First-principles data

Compound & Space group & Case & Method & Remark & Metastable E(+1/0) - E_VBM [eV] \\
\hline
ZnTe & F-43m & vacancy of Te next to interstitial H & r2SCAN meta-GGA & v_Te–H_i can rearrange into a lower defect & 1.61 \\